* In2Ga3AlP6 [Pm]: optB88-vdW (remark: doubtful: it includes the strain energy of another functional's geometry) ΔH_mix relative to Ga5AlP6 (Pm) and In5AlP6 (Pm) 16.52 meV atom⁻¹